Relaxed structures from a DFT study of interstitial N near the interface of SiO2 on Si3N4

They can include metastable forms and reference structures, such as a clean host or a free molecule. Learned potentials proposed many of the starting structures, and made any amorphous part.

A periodic cell (H22N163O150Si194, charge -2, net moment 1 μB), relaxed in HSE06:
529
Lattice="11.3 11.3 0 -11.3 11.3 0 0.0291 0.0511 25.4063" pbc="T T T"
O -5.009 10.157 0.141
O 6.3 10.154 0.147
Si -4.445 8.635 0.241
Si 6.855 8.631 0.248
O -2.31 5.924 0.336
Si -8.1 9.744 0.31
Si 3.205 9.733 0.309
O -0.803 10.596 0.31
O 10.486 10.583 0.329
O -2.314 17.219 0.345
N 1.77 17.748 0.328
N 1.78 6.479 0.357
N -0.597 7.883 0.434
N -0.584 19.163 0.442
Si -1.667 2.264 0.705
Si -1.692 13.551 0.657
O 4.981 5.94 0.816
N -7.123 8.385 0.824
N 4.183 8.377 0.821
O -0.221 14.22 0.827
O 4.986 17.247 0.824
N 1.669 9.273 0.886
Si 1.165 13.323 0.936
N 1.667 20.564 0.877
O -0.221 2.963 0.966
Si 1.146 2.032 1.072
N 3.771 11.149 1.088
N -7.529 11.158 1.094
Si -5.185 16.115 1.102
Si 6.113 16.117 1.101
N -2.999 3.107 1.299
Si 3.472 3.843 1.344
Si -5.796 10.925 1.287
Si 5.503 10.919 1.288
N -2.998 14.407 1.303
Si 3.477 15.133 1.306
Si -1.307 6.626 1.4
Si -1.301 17.907 1.404
N 6.267 12.346 1.621
N -5.031 12.35 1.628
O 2.546 13.842 1.605
O 2.55 2.55 1.683
N -6.218 14.827 1.746
N 5.084 14.825 1.734
N -4.678 7.979 1.831
N 6.62 7.968 1.835
N -2.036 12.18 1.82
N 9.263 12.181 1.832
Si -0.672 11.145 1.865
Si 10.617 11.131 1.886
N -0.109 5.525 2.004
Si 1.514 6.147 1.98
N -0.11 16.793 1.997
Si 1.512 17.42 1.954
Si -3.521 12.908 2.087
Si 7.773 12.908 2.079
N 0.675 0.886 2.22
N 0.683 12.21 2.152
N 2.708 16.257 2.322
N 2.701 4.972 2.351
N -4.189 5.297 2.438
Si -6.271 8.432 2.379
Si 5.027 8.424 2.382
N -4.189 16.587 2.441
Si 1.302 9.206 2.583
Si 1.301 20.49 2.573
Si -5.777 13.467 2.736
Si 5.517 13.467 2.723
Si -3.267 3.905 2.807
N -6.097 10.071 2.803
N 5.198 10.065 2.803
Si -3.26 15.198 2.818
N -2.151 7.125 2.894
N -0.314 9.798 2.851
Si -7.547 11.031 2.887
Si 3.748 11.03 2.886
N -2.149 18.398 2.9
H -1.03 20.356 2.942
N -0.319 21.074 2.855
Si -3.904 6.942 2.956
H -1.033 9.091 2.954
Si -3.904 18.228 2.957
N 1.475 7.557 3.088
N 1.469 18.836 3.064
N -4.22 13.852 3.428
N 7.073 13.857 3.412
Si -0.324 4.633 3.459
H 3.627 6.894 3.484
N -8.917 10.184 3.507
N 2.378 10.195 3.519
Si -0.316 15.908 3.458
H 3.635 18.196 3.484
N -6.992 12.576 3.639
N 4.306 12.575 3.621
N 0.87 3.434 3.748
N -1.812 3.866 3.741
N -6.889 7.503 3.697
N 4.411 7.49 3.698
N 0.887 14.721 3.722
Si 0.711 1.699 3.833
Si 0.725 12.99 3.792
N -1.803 15.136 3.751
Si 2.388 15.539 3.838
Si 2.374 4.249 3.866
H -1.564 1.894 4.125
H -1.553 13.134 4.12
N -0.83 1.283 4.446
Si -1.635 6.746 4.535
N -0.798 12.569 4.473
Si -1.637 17.998 4.535
N -0.133 6.014 4.641
N -4.461 7.403 4.58
N 6.835 7.367 4.584
N -0.128 17.284 4.639
N 2.421 5.677 4.743
Si 1.352 6.931 4.739
N 2.432 16.967 4.716
Si 1.354 18.212 4.714
N -9.333 12.443 4.9
N 1.972 12.447 4.88
N 3.42 3.529 5.01
N 3.447 14.828 4.977
N -2.847 5.585 5.119
Si -9.394 10.716 5.097
Si 1.901 10.729 5.118
Si -7.771 13.166 5.116
Si 3.533 13.165 5.101
N -2.849 16.835 5.129
Si -6.041 7.221 5.164
Si 5.252 7.199 5.168
H 7.439 13.776 5.19
H -3.867 13.724 5.287
Si -2.261 4.047 5.46
Si -2.252 15.3 5.479
N 0.351 10.435 5.731
N 0.341 21.708 5.666
Si 10.299 11.601 5.774
N -2.024 19.066 5.838
Si -3.496 6.882 5.926
N -2.016 7.813 5.852
Si -0.968 11.651 5.863
N 8.087 14.023 5.946
Si 3.328 16.29 5.948
Si -3.502 18.137 5.924
Si 3.312 4.998 5.976
N 4.882 5.653 6.023
N -3.199 13.987 6.017
N 4.886 16.975 6.008
N 1.868 7.706 6.225
N -8.208 10.145 6.23
N 3.09 10.15 6.239
N 1.876 18.994 6.195
N 8.942 10.669 6.258
H -0.45 5.032 6.374
H -5.722 10.68 6.436
N -2.329 10.709 6.352
H 5.572 10.681 6.361
H -0.424 16.258 6.402
N -6.213 8.289 6.555
N 5.076 8.271 6.553
N -1.113 4.32 6.653
N -7.103 12.835 6.686
N 4.2 12.837 6.667
N -1.107 15.562 6.673
Si -7.928 8.522 6.788
Si 3.369 8.534 6.806
Si -1.957 9.099 6.939
Si -1.991 20.374 6.882
Si -7.001 11.13 6.975
Si 4.315 11.133 6.954
N -0.551 0.845 7.308
N 2.287 5.186 7.384
N -4.281 6.574 7.393
Si 0.396 10.653 7.443
N -0.519 12.16 7.417
N 2.301 16.458 7.354
Si -5.486 16.559 7.437
Si 5.815 16.58 7.421
N -4.286 17.849 7.395
Si 0.366 21.932 7.375
Si 7.491 13.79 7.534
Si -3.779 13.772 7.627
N 6.092 14.853 7.62
N 7.711 9.156 7.722
Si 8.004 10.892 7.731
N -5.199 14.834 7.678
Si 1.849 18.081 7.725
Si 1.84 6.813 7.767
Si 6.343 8.132 7.848
N -3.562 9.171 7.79
Si -3.251 10.908 7.839
Si -4.947 8.155 7.863
N 6.829 12.165 7.878
N -0.527 20.574 7.935
N -0.496 9.29 8.01
N -4.467 12.157 7.965
N -9.656 11.498 8.137
Si -6.598 13.844 8.097
Si 4.709 13.852 8.075
Si -1.023 3.797 8.24
N 1.667 11.501 8.211
N 0.607 3.151 8.255
N 3.187 7.704 8.332
N 0.629 14.436 8.284
Si -1.008 15.048 8.269
N 3.179 18.987 8.306
Si 0.548 1.488 8.405
N -2.349 2.717 8.487
Si 1.972 4.064 8.63
Si 0.577 12.782 8.566
N -2.331 13.979 8.606
Si 1.995 15.349 8.626
N -7.074 10.84 8.699
N 4.271 10.826 8.667
N 4.915 5.54 8.842
N 4.93 16.85 8.834
N -8.017 14.386 8.878
N 3.317 14.394 8.88
N 0.6 18.242 8.914
N 0.616 6.983 8.984
N 8.901 11.162 9.168
Si -5.622 11.658 9.25
Si 5.7 11.666 9.208
N -2.376 11.191 9.294
Si 0.254 19.889 9.284
Si 4.322 7.018 9.442
Si 0.304 8.644 9.384
Si -8.699 10.958 9.433
Si 4.308 18.314 9.426
N 5.652 8.134 9.458
N -5.683 8.157 9.455
Si 2.666 10.975 9.482
N -1.049 4.86 9.581
Si 9.423 12.761 9.565
N -1.058 16.159 9.571
H -6.019 16.284 9.604
H 5.261 16.268 9.594
N -6.199 13.147 9.712
N 5.17 13.169 9.668
Si -1.804 12.771 9.768
N 1.753 9.564 9.947
N 1.699 20.837 9.857
N -0.198 1.268 9.958
H -1.925 4.905 10.079
H -1.886 16.102 10.143
N 1.737 16.137 10.138
N 1.72 4.825 10.157
Si 0.266 5.753 10.21
N -0.112 12.651 10.171
Si 0.271 17.029 10.18
N -4.83 10.641 10.323
N 6.501 10.641 10.271
Si -7.73 13.586 10.414
Si 3.65 13.59 10.424
Si -3.253 11.179 10.749
Si 8.079 11.178 10.661
N -8.886 12.283 10.663
N 2.573 12.257 10.666
Si -5.461 9.134 10.849
Si 5.915 9.13 10.835
N -0.392 19.965 10.866
N 3.896 6.476 11.026
N -0.339 8.739 10.972
N 8.452 12.881 10.953
N 3.856 17.794 11.003
H -2.5 18.325 10.999
H -2.458 7.122 11.079
N -2.827 12.855 11.136
Si 2.954 5.011 11.329
Si 2.945 16.305 11.334
Si 0.652 0.855 11.366
Si 1.171 20.496 11.455
Si 1.227 9.285 11.564
Si 0.85 12.333 11.663
N -7.624 14.76 11.704
N 3.783 14.826 11.665
Si -1.328 18.816 11.735
N -0.11 6.263 11.838
Si -1.276 7.584 11.822
N -0.133 17.538 11.804
O 7.119 8.755 11.893
N 4.539 9.131 11.91
N -6.881 9.167 11.885
O -4.331 8.684 11.953
N 8.756 10.772 12.209
Si -7.544 7.612 12.294
Si 3.797 7.618 12.32
N -10.376 10.665 12.256
N -2.691 10.673 12.3
N 2.082 7.996 12.407
N 1.071 10.717 12.438
N 2.028 19.301 12.399
Si 9.094 12.489 12.468
N -0.501 1.616 12.577
Si -2.321 12.339 12.684
O 1.376 13.481 12.749
O 2.218 16.706 12.741
O 2.262 5.389 12.751
O 5.775 16.053 12.824
Si 1.197 6.597 12.916
N -0.627 12.469 12.914
Si 1.138 17.892 12.912
Si -3.96 9.867 13.043
Si 7.5 9.945 12.984
N 6.143 11.058 13.005
O -5.687 15.991 12.954
N -5.288 11.01 13.064
Si 4.62 14.926 13.228
Si -6.758 10.188 13.319
Si 4.692 10.199 13.31
Si -6.794 14.817 13.266
N -1.689 19.436 13.285
N -1.628 8.174 13.393
O -8.092 11.078 13.541
H -1.106 20.237 13.5
H -1.064 8.99 13.604
O 3.368 11.05 13.561
O 8.053 12.961 13.637
O -5.979 13.484 13.614
O 5.417 13.571 13.591
N -6.613 7.013 13.695
Si -5.214 5.961 13.846
N 4.67 7.017 13.758
Si -9.657 10.718 13.797
O -3.375 12.847 13.82
O -3.779 6.766 13.869
Si 6.516 12.461 13.927
Si -5.285 17.227 13.925
O -3.846 18.025 13.879
Si 1.824 10.716 13.989
Si -4.91 12.376 14.026
Si 0.117 1.903 14.122
O 1.201 3.086 14.19
Si 0.584 13.251 14.259
O 0.897 6.764 14.501
O 3.767 15.388 14.542
O 0.769 18.163 14.475
Si -2.88 19.215 14.494
O 3.59 3.746 14.629
Si -2.855 7.935 14.564
N 7.634 9.442 14.624
O -10.404 11.869 14.606
O 1.561 9.282 14.7
N -3.784 9.39 14.687
O 1.409 20.705 14.674
N -6.517 9.465 14.882
N 4.939 9.498 14.884
O 1.494 14.386 15.032
N 1.251 11.84 15.077
O -0.824 13.658 15.095
O -1.028 2.212 15.197
O -5.025 5.145 15.24
Si -6.823 7.828 15.199
Si 4.563 7.894 15.253
O -5.102 16.431 15.336
Si 2.237 3.295 15.43
O 6.433 11.829 15.427
Si 1.471 19.282 15.432
Si 1.575 7.882 15.476
O -5.063 11.747 15.522
Si -5.1 10.101 15.644
Si 6.352 10.191 15.615
O 2.991 18.866 15.732
Si 2.722 15.015 15.812
O 3.112 7.569 15.871
O -2.19 19.011 15.933
O -2.188 7.739 16.022
O -8.896 13.171 16.249
O -5.748 7.304 16.31
O 5.696 7.386 16.324
O 1.529 4.372 16.465
Si -5.005 5.887 16.662
Si -0.969 13.429 16.678
O 1.834 16.165 16.705
Si -4.944 17.249 16.718
Si -1.032 1.968 16.79
O -0.89 5.669 16.836
Si 1.258 11.703 16.82
O -0.81 17.03 16.785
O 0.784 7.875 16.884
O 3.642 14.237 16.872
O 0.805 19.51 16.88
O -2.537 13.367 17.066
O 0.078 0.887 17.213
O -5.235 9.847 17.245
O 6.261 9.998 17.218
O -0.309 12.028 17.152
O 8.78 12.857 17.153
Si -1.986 18.039 17.206
O -3.536 6.063 17.313
Si -2.054 6.703 17.259
O 1.714 10.209 17.316
O -3.452 17.335 17.327
Si 0.209 4.64 17.416
Si -9.622 12.165 17.355
Si 0.367 16.094 17.429
O -9.342 10.547 17.473
O -0.243 14.612 17.502
O -0.609 3.277 17.6
O 2.126 12.662 17.72
O 5.486 16.272 17.658
O -5.823 16.466 17.783
Si 1.074 8.959 18.068
Si 1.172 20.543 18.087
O 4.374 11.685 18.196
Si 3.63 13.221 18.265
O -4.321 11.933 18.415
O -6.728 14.185 18.383
Si -5.434 10.803 18.543
Si 5.766 10.954 18.465
Si -3.302 13.158 18.451
Si 8.039 13.126 18.558
O 7.519 14.653 18.648
O -1.675 18.807 18.617
O -1.731 7.327 18.738
O -0.335 9.463 18.676
O -6.854 11.559 18.69
O 6.898 12.052 18.694
O -9.068 12.83 18.729
O -4.129 14.52 18.727
O -0.265 20.989 18.707
O 5.046 14.016 18.838
Si -5.562 15.239 18.778
Si 6.002 15.25 18.805
O 0.581 5.123 18.904
O 0.386 16.652 18.949
Si -7.507 12.972 19.113
O 1.984 8.25 19.219
O 2.06 19.747 19.203
Si -1.416 20.153 19.498
Si -1.421 8.694 19.575
O -2.264 12.771 19.626
O 8.439 9.544 19.707
O 9.117 12.758 19.709
O -2.821 9.45 19.787
O 5.88 10.033 19.841
O 3.016 13.477 19.837
O -5.302 9.941 19.913
O 6.026 16.263 20.081
O -5.625 15.925 20.227
O 3.779 17.9 20.192
O 3.77 6.519 20.26
Si 0.69 4.935 20.503
Si 2.433 7.406 20.526
Si 0.522 16.488 20.535
Si 2.472 18.823 20.487
O 1.791 3.769 20.716
Si 7.224 9.89 20.747
O -7.415 13.39 20.672
Si -3.99 9.829 20.848
O 1.512 15.288 20.801
O 1.26 6.375 21.013
Si 4.835 16.898 20.955
O 1.219 17.9 20.989
O -0.814 20.07 21.021
Si 4.772 5.589 21.138
O -0.756 8.7 21.072
Si 2.871 14.476 21.053
Si -2.335 12.29 21.165
Si 8.93 12.272 21.233
O -0.7 4.502 21.269
O -0.86 16.045 21.334
Si 3.08 3.209 21.511
O -3.629 11.312 21.452
O 7.617 11.322 21.451
O 3.997 15.603 21.453
O -1.079 11.348 21.554
O 2.823 8.427 21.732
O -8.406 8.509 21.722
O 10.185 11.36 21.672
O 7.097 8.73 21.906
O 3.925 4.504 22.004
O 5.721 6.504 22.039
O -4.177 8.687 21.986
O -2.348 13.712 21.953
O 8.903 13.688 22.035
O -5.69 6.481 22.076
Si -0.504 9.946 22.11
Si -0.524 21.235 22.13
O 1.059 21.534 22.35
Si -1.321 3.532 22.449
O 1.073 10.245 22.358
Si -1.337 14.906 22.425
O 2.58 13.706 22.467
Si 6.751 7.438 22.848
O -8.71 13.721 22.808
Si -4.603 7.37 22.862
O -0.058 14.08 22.944
O -0.074 2.69 23.022
Si -9.137 9.222 22.96
Si 2.147 9.204 22.964
O -3.298 6.472 23.247
O -3.256 17.833 23.269
O -1.211 9.481 23.487
Si 1.448 14.241 23.475
O -1.193 20.717 23.506
O 1.55 15.909 23.649
Si 1.357 2.93 23.686
O -2.026 4.334 23.672
O -2.087 15.606 23.688
O 1.432 4.604 23.776
O 1.241 8.152 23.807
O 1.274 19.449 23.796
O 3.655 6.545 24.027
O 3.67 17.859 24.02
O 3.185 9.826 24.063
O -8.12 9.861 24.067
Si -3.013 5.375 24.42
N -5.214 7.792 24.409
N 6.086 7.808 24.394
Si -3.02 16.696 24.422
Si 2.521 5.5 24.597
Si 2.548 16.795 24.56
H -1.752 1.834 24.738
H -1.854 13.108 24.703
O 1.572 13.251 24.774
O 1.47 1.883 24.919
O -4.404 4.773 25.038
O -4.416 16.095 25.033
Si 4.69 7.172 25.145
Si -1.357 9.279 25.077
Si -1.351 20.558 25.097
O 3.348 4.244 25.203
Si -6.614 7.175 25.155
O 3.394 15.557 25.17
Si 1.06 7.998 25.396
O -2.872 8.899 25.36
O 8.431 8.884 25.379
Si 1.069 19.283 25.381
